Calculations on CuAu(101) on SiC(110) (zinc blende structure) with r2SCAN+rVV10 (remark: this method failed its lab check) yield a work of separation of 2.30 J/m², a work of adhesion (at most twice the metal's surface energy) of 2.30 J/m² and a contact angle of 51 degrees.
With r2SCAN+rVV10, we obtain for tetragonal ZrSiSe (001) deposited on tetragonal Hf<sub>2</sub>Si (101) a work of separation of 1.47 J/m², a shortest distance across of 2.59 Å and a contact potential of 1.50 eV.